Computed values

WMo2 (P-3m1, trigonal), +1.5% uniaxial strain along [0001] by EAM (force field) -> lowest optical phonon at the zone centre (negative if imaginary) 160.9 cm⁻¹
InGaAl2N4 (P3m1, trigonal), +3% uniaxial strain along [0001], other dimensions held by DFT-PBE -> lowest optical phonon at the zone centre (negative if imaginary) 83.98 cm⁻¹
YInN2 (R-3m, rhombohedral) by DFT-PBE -> lowest optical phonon at the zone centre (negative if imaginary) 102.5 cm⁻¹
WO3 (Pm-3m), -2% uniaxial strain along [001] by DFT-PBE -> lowest optical phonon at the zone centre (negative if imaginary) -328.2 cm⁻¹
InGaAl2Sb4 (R3m, rhombohedral) by SevenNet-l3i5 (machine-learned potential) -> lowest optical phonon at the zone centre (negative if imaginary) 27.97 cm⁻¹
γ-CuCl, -1.5% biaxial strain in the (110) plane by DFT-PBEsol -> lowest optical phonon at the zone centre (negative if imaginary) 181.7 cm⁻¹
ordered SnS0.5Se0.5 (R-3m, rhombohedral), -0.5% biaxial strain in the (11-20) plane by PET-OMat-S (machine-learned potential) -> lowest optical phonon at the zone centre (negative if imaginary) -43.17 cm⁻¹
CaTiO3 (P4mm, tetragonal) by DFT-PBEsol -> lowest optical phonon at the zone centre (negative if imaginary) 134.8 cm⁻¹, mean electronic relative permittivity 5.541, long-wavelength refractive index (mean over directions) 2.354, birefringence (extraordinary less ordinary index) -0.129; vs observed: CaTiO3 (Pnma): electronic permittivity 6 (300 K), refractive index 2.35 (at 589 nm); CaTiO3 (perovskite, Pnma): size of the birefringence 0.017 (at 589 nm)
RhAl3 (Pm-3m, cubic) by PET-OMat-S (machine-learned potential) -> lowest optical phonon at the zone centre (negative if imaginary) 124.1 cm⁻¹
TiSiC2 (R3m, rhombohedral), +1.5% biaxial strain in the (0001) plane by DFT-PBEsol -> lowest optical phonon at the zone centre (negative if imaginary) 172.8 cm⁻¹
cubic perovskite YAlO3 by MACE-MPA-0 (machine-learned potential) -> lowest optical phonon at the zone centre (negative if imaginary) -47.18 cm⁻¹
8H-SiC (P63mc), +2% biaxial strain in the (0001) plane by DFT-PBEsol -> lowest optical phonon at the zone centre (negative if imaginary) 109.4 cm⁻¹, mean electronic relative permittivity 7.269; vs observed: unstrained SiC (phase not stated): electronic permittivity 6.7 (approximate)
RhCuAl2 (P4/mmm, tetragonal), -1% biaxial strain in the (001) plane by PET-OMAD-S (machine-learned potential) -> lowest optical phonon at the zone centre (negative if imaginary) 133.3 cm⁻¹
InGa3N4 (P-4m2), +2.4% biaxial strain in the (001) plane by SevenNet-l3i5 (machine-learned potential) -> lowest optical phonon at the zone centre (negative if imaginary) 111.7 cm⁻¹
ordered Sn0.5Ge0.25Si0.25 (Pm, monoclinic) by SevenNet-0 (machine-learned potential) -> lowest optical phonon at the zone centre (negative if imaginary) 38.54 cm⁻¹
zinc-blende BeS, -3% uniaxial strain along [001] by DFT-PBE -> lowest optical phonon at the zone centre (negative if imaginary) 564.2 cm⁻¹, mean electronic relative permittivity 5.290, long-wavelength refractive index (mean over directions) 2.300, birefringence (extraordinary less ordinary index) -0.028
ordered AgCl0.5Br0.5 (P4/nmm, tetragonal) by PET-MAD-S 1.6 (machine-learned potential) -> lowest optical phonon at the zone centre (negative if imaginary) 10.88 cm⁻¹
Ru by DFT (LDA) -> lowest optical phonon at the zone centre (negative if imaginary) 201.4 cm⁻¹
WMoS3Se (P3m1, trigonal), +2% biaxial strain in the (0001) plane by PBE+D3(BJ) -> lowest optical phonon at the zone centre (negative if imaginary) 29.26 cm⁻¹, mean electronic relative permittivity 12.88, long-wavelength refractive index (mean over directions) 3.589
SnGeSi2O8 (P3m1, trigonal) by PET-OMat-S (machine-learned potential) -> lowest optical phonon at the zone centre (negative if imaginary) -168.2 cm⁻¹
wurtzite ZnSe (P63mc), +1% biaxial strain in the (0001) plane by PET-MAD-S 1.6 (machine-learned potential) -> lowest optical phonon at the zone centre (negative if imaginary) 54.71 cm⁻¹
AgCuIn4 (I422, tetragonal) by PET-MAD-S 1.6 (machine-learned potential) -> lowest optical phonon at the zone centre (negative if imaginary) 48.72 cm⁻¹
FeCoPd (P3m1) by SevenNet-0 (machine-learned potential) (remark: doubtful: it relaxed to a cell whose proportions differ from the given one's by over 8%) -> lowest optical phonon at the zone centre (negative if imaginary) 33.41 cm⁻¹
WC-type MoP, -0.8% uniaxial strain along [0001] by DFT-PBEsol -> lowest optical phonon at the zone centre (negative if imaginary) 412.8 cm⁻¹
ordered HgSe0.5Te0.5 (P3m1, trigonal), on the lattice of Cd2SeTe by PET-OMat-S (machine-learned potential) -> lowest optical phonon at the zone centre (negative if imaginary) 18.96 cm⁻¹
L10 VIr by PET-OMat-S (machine-learned potential) -> lowest optical phonon at the zone centre (negative if imaginary) 162.2 cm⁻¹
Sr2TiMnO6 (P4/mmm, tetragonal) by CHGNet 0.3.0 (machine-learned potential) (remark: not the ground state) -> lowest optical phonon at the zone centre (negative if imaginary) -58.44 cm⁻¹
half-Heusler MnPtSn (F-43m) by DFT-r2SCAN -> lowest optical phonon at the zone centre (negative if imaginary) 157.1 cm⁻¹
Pt5Co4Pd (P4/m) by EAM (force field) -> lowest optical phonon at the zone centre (negative if imaginary) 23.21 cm⁻¹
cubic perovskite RbCdF3 by DFT-PBEsol -> lowest optical phonon at the zone centre (negative if imaginary) 54.94 cm⁻¹, mean electronic relative permittivity 2.455
ZrTe2 (P-3m1, trigonal), +3% biaxial strain in the (0001) plane, other dimensions held by PBE+D3(BJ) -> lowest optical phonon at the zone centre (negative if imaginary) 99.41 cm⁻¹
Ni3Au (R-3m) by EAM (force field) -> lowest optical phonon at the zone centre (negative if imaginary) 55.09 cm⁻¹